| compound | symmetry | functional | V/N [A^3/atom] |
|---|---|---|---|
| Ir1 Os2 W1 | P2/m, no. 10 | r2SCAN | 14.4 |